{"formula": "CaNi₂Si", "sg": "P6₃/mmc, hexagonal", "case": "neutral missing silicon atom, Si-rich", "xc": "r2SCAN", "formation energy without structural relaxation [eV]": 3.78}
{"formula": "cubic barium metastannate", "case": "neutral missing tin atom, Sn-rich", "xc": "r2SCAN", "formation energy without structural relaxation [eV]": 12.47, "total magnetic moment change ΔM [Bohr magnetons]": 2}